DFT results

r²SCAN predicts that As2B5N3 [Cm, no. 8] (-2% (001) biaxial strain) has a V/N of 8.4 Å³ per atom.
r²SCAN predicts that CsKMoOF5 [Imm2] has a V/N of 19.3 Å³ per atom.